Computed values

r2SCAN predicts that RbAgI2 [P-3m1, #164] (pressurized to 4 GPa) has a min. optical phonon freq. at Γ (imag. as negative) of 65.36 1/cm.

PBE predicts that ScTi4Fe5Sn5 [R3m, #160] has a maximum local spin moment of 1.740 Bohr magnetons.

PBEsol predicts that Sr2BiTaO6 [Pmm2, #25] (in the unit cell of Ba2BiTaO6) has a min. optical phonon freq. at Γ (imag. as negative) of -85.25 1/cm, an average ε∞ of 4.469 and a n∞ (orientational average) of 2.114.

PBEsol0 predicts that monoclinic rubidium molybdate (uniaxially strained by +1.5% along [100]) has a calculated band gap of 6.7 eV.

PBE gives MgPtO2 [R-3m, #166] a N(E) within ~0.2 eV of EF of 1.239 states/eV per atom and a Fermi-surface average of vF of 1.686 10⁵ m/s.

PBEsol gives a freestanding sheet of MoReS4 (-0.5% uniaxial strain along the shortest lattice vector) an in-plane transverse strain of 0.119 %.

PBEsol gives MoRe [Cmm2, #35] (pressurized to 9 GPa) a N(E) within ~0.2 eV of EF of 0.898 states/eV per atom.

LDA gives TiZrMoSi6 [P2] (remark: doubtful: it includes the strain energy of another functional's geometry) an enthalpy of formation of -0.6 eV per atom.

CHGNet 0.3.0+D3(BJ) (machine-learned potential) gives HfZrS2TeSe [Pm] (-1.2% biaxial strain in the (001) plane) a strain energy per atom of 0.944 meV atom⁻¹ and an average in-plane stress (tensile positive) of -0.561 GPa.

LDA predicts that PbHgSe2 [P-6m2] has a calculated band gap of 0.0 eV.

r2SCAN gives NaCl-type rubidium bromide a reciprocal of the direction-averaged inverse hole effective mass of 1.586 m0.

PBEsol gives GeSiSb2O [Cc, #9] (uniaxially strained by -2% along [001]) a strain energy per atom of 1.066 meV atom⁻¹ and an applied uniaxial stress (σ > 0 for tension) of -0.771 GPa.

PET-OMat-S (machine-learned potential) gives Ge5S4Se [I4/mmm, #139] an enthalpy of formation of -0.2 eV per atom.

r2SCAN predicts that Sr2ZrRuO6 [P4/mmm, #123] (initial symmetry P4mm) has a DOS at EF of 0.243 states/eV per atom, a spin polarization near EF of -90.03 % and a maximum local spin moment of 1.194 Bohr magnetons.

PBE predicts that Sc2RuFeO6 [Pmm2, #25] (remark: doubtful) has a net magnetization of 0.3 μB/atom.

PBEsol predicts that BaCaTi2O6 [P4/mmm, #123] (pressurized to 8 GPa) (remark: doubtful) has a reciprocal of the direction-averaged inverse hole effective mass of 1.105 m0.